Computed values

Task: estimate the HSE06+D3 result for monoclinic ordered HfS1.5Se0.5 in Pm (-0.75% equibiaxial strain in (100)).
Answer: lowest optical phonon at the zone centre (negative if imaginary) 58.84 cm⁻¹

Q: What does hybrid DFT (HSE06) give for rhombohedral MgSi2 in R-3m (remark: doubtful: it includes the strain energy of another functional's geometry)?
A: The energy of formation is 0.05 eV/atom.

Q: What does DFT (r2SCAN) give for tetragonal ordered AlAs0.8Sb0.2 in I-4m2?
A: The volume is 24.1 Å³/atom.

Task: estimate the r²SCAN+D3(BJ) result for triclinic GaBr2I in P-1 (at 8 gigapascals).
Answer: lowest optical phonon at the zone centre (negative if imaginary) 44.75 cm⁻¹

Q: What does DFT (r2SCAN) give for tetragonal Mg2Y3Ag in P4/mmm?
A: The density is 4.458 g/cm³, the mean distance to the nearest neighbour is 3.214 Å, the lattice constant a is 3.734 Å, the lattice constant c is 11.31 Å and the mean distance from the Y site to its first shell of neighbours is 3.404 Å.

Q: What does MACE-MPA-0 (machine-learned potential) give for orthorhombic NbVB2 in Amm2 (remark: without LO-TO splitting)?
A: The top optical phonon is 685 cm-1.

Task: estimate the DFT (LDA) result for BaSbAs in P21/m.
Answer: volume 30.7 Å³/atom

Q: What does DFT (r2SCAN) give for tetragonal AlSb in P4_2/mnm (-0.5% strain applied along the [110] axis)?
A: The calculated band gap is 1.05 eV.
When unstrained AlSb (F-43m) is measured, the band gap is 1.62 eV (300 K).